First-principles data

| crystal | symmetry | method | result |
|---|---|---|---|
| Na3LiZnTeO6 | C2 | r2SCAN | CB effective mass m$_e$* at 4° from the a* direction 0.43 m0; m$_e$* along b 0.44 m0; electron effective mass in a direction tilted 4 degrees from the c axis 0.47 m0 |
| monoclinic Cs$_4$Sb$_2$O$_5$ | Cm | r²SCAN+rVV10 | electron effective mass along [101] 0.63 m0; m$_e$* along b 2.2 m0; effective electron mass at 15° to the [10$\bar{1}$] direction 3.5 m0 |
| Cs4Cd2PbSn | Amm2 | r2SCAN | m$_e$* along b 0.47 m0; m$_e$*[100] 0.55 m0; m$_e$* along c 0.71 m0 |
| triclinic C$_{20}$H$_{11}$ClN$_2$O$_3$ | P$\bar{1}$ | r²SCAN+rVV10 | m$_e$* at 7° from b 2.1 m0; CB effective mass m$_e$* at 14° from the a* direction 11 m0; electron effective mass at 5° from the normal to the ab plane 24 m0 |
| orthorhombic Ag$_2$BO$_2$F | Cmcm | r2SCAN | m$_e$*[100] 0.62 m0; m$_e$* along b 0.62 m0; m$_e$* along c 1.4 m0 |
| monoclinic HfP$_2$S$_8$ | C2/m | r²SCAN+rVV10 | effective electron mass at 11° to the [101] direction 0.42 m0; effective electron mass at 16° to the [10$\bar{1}$] direction 1.5 m0; m$_e$* along b 4.9 m0 |
| monoclinic Cs$_2$HgTl$_2$Te$_2$ | C2/m | r²SCAN+rVV10 | electron m* at 5° relative to the a axis 0.39 m0; m$_e$* along b 0.43 m0; electron effective mass at 5° from the normal to the ab plane 0.87 m0 |
| monoclinic Ca$_2$PbF$_8$ | C2/m | r2SCAN | electron effective mass at 30° from the normal to the ab plane 0.82 m0; m$_e$* along b 0.99 m0; effective electron mass at 9° to the [10$\bar{1}$] direction 1.6 m0 |
| tetragonal Sr$_2$MnHfO$_6$ | P4/mmm | r²SCAN+U | effective mass of electrons in the (001) plane 0.28 m0 |
| tetragonal Ba$_4$PdP$_2$ | I$\bar{4}$2d | r²SCAN+rVV10 | effective mass of electrons in the (001) plane 1.5 m0; m$_e$* along c 0.16 m0 |
| triclinic C$_{16}$H$_{12}$FNO$_2$S | P$\bar{1}$ | r²SCAN+rVV10 | m$_e$* at 3° from b 2.7 m0; effective electron mass at 32° to the [101] direction 29 m0; effective electron mass at 17° to the [10$\bar{1}$] direction 34 m0 |
| triclinic USeCl | P$\bar{1}$ | r²SCAN+rVV10 | electron m* at 22° relative to the a axis 0.91 m0; effective electron mass at 14° to the [01$\bar{1}$] direction 1.8 m0; effective electron mass at 4° to the [1$\bar{1}$$\bar{1}$] direction 2.5 m0 |